Calculated properties

| crystal | space group | system | functional | result |
|---|---|---|---|---|
| SnTeSe | P3m1 | - | HSE06+D3(BJ) | average DOS within approximately ±0.4 eV of the Fermi level 0.154 states/eV per atom |
| CoIn2 | Fddd | uniaxial [001] strain of -0.75% | HISS | calculated bandgap energy 0.00 eV |